crystal & symmetry & method & remark & ΔE$_{f}$ [eV per atom] \\
\hline
Ti2MnSe3S3 & Cm & r2SCAN-L & doubtful: it includes the strain energy of another functional's geometry & -1.14 \\